DFT results

| formula | system | functional | remark | average ionization potential of the two surfaces [eV] | Eea averaged over the two sides [eV] | calculated energy gap (counting any surface states) [eV] |
|---|---|---|---|---|---|---|
| isolated slab with 2 metal-atom layers built from bulk ferroelectric Pca21 HfO₂ in the (010) orientation | polar c axis, 2 O replaced with F (2 F per O) on each face of a 26 Å² surface cell | HSE06 on r²SCAN+rVV10 geometries | not checked against measurements; it may have no barrier to the lower form; only metastable; the k-mesh can miss a band edge | 11.45 | 4.04 | 7.41 |
| substrate-free Hf₀.₅Zr₀.₅O₂ film 6 cation layers thick, cut parallel to the (100) plane of the non-polar Pbcn crystal | 1 O replaced (2 F for each) per 30 Å² surface cell per side, layer-by-layer Hf/Zr ordering, indices of the 4.9 × 5.7 × 5.2 Å bulk cell | r²SCAN+rVV10 | not checked against measurements; the k-mesh can miss a band edge | 8.62 | 3.55 | 5.07 |